LDA against the same mixture relaxed again run on Nb₂LiO₅ (Cmcm, No. 63), compare: mixture finished: formation energy with respect to competing phases (LDA) = 55 meV per atom